gas-phase reaction BH2OC(CH3)(CHC(CH3)(O)) → BHOC(CH3)(CHC(CH3)(O)) + H | RPBE//PBE0-D3(BJ) (remark: not checked against measurements) | enthalpy change for the reaction at 298 K 230.5 kJ mol⁻¹
bare Pd(111), etch step CCl4(g) → CCl3 (on 2 Pd) + Cl (on 3 Pd), where the CCl3 is held only through its Cl, with no bond from its C to the surface (CCl4 breaking its C-Cl bond), 1.05 nm² cell | r2SCAN+rVV10 (remark: not checked against measurements; r2SCAN+rVV10's magnetism here may be an artefact) | ΔE_ads before reaction (negative if bound) -1.03 eV